DFT results

formula & space group & case & theory & result \\
\hline
rock-salt InN & - & [001] axis strained by +1.5%, remaining dimensions unchanged & r2SCAN & total energy per atom referenced to zero strain 2.245 meV/atom; σ$_{uniaxial}$ (tensile > 0) 4.015 GPa \\
cubic SrTiO3 & Pm-3m & -3% biaxial strain in the (111) plane & PBEsol & total energy per atom referenced to zero strain 26.97 meV/atom; mean in-plane stress σ$_∥$ (positive = tensile) -12.35 GPa \\
cubic Rb$_2$S & - & under biaxial strain of -3% in the (001) plane & LDA & total energy per atom referenced to zero strain 7.645 meV/atom; mean in-plane stress σ$_∥$ (positive = tensile) -1.137 GPa \\
BiSbSe$_2$Te & - & 2D slab, biaxial in-plane strain ε = +1% & PBE & total energy per atom referenced to zero strain 1.271 meV/atom; avg. in-plane σ$_{2D}$ (tension > 0) 0.748 N/m \\